First-principles data

| Compound | Space group | Case | Method | κ_lat (a axis) [W/m-K] | κL,b [W/m-K] | LTC along the c-axis [W/m-K] |
|---|---|---|---|---|---|---|
| spiroffite-type Co2Te3O8 | - | at T = 600 K | r²SCAN+U | 1.6 | 1.4 | 1.7 |
| Al6Ge5 | R-3c | at T = 300 K | r²SCAN | 6.2 | 6.2 | 7.0 |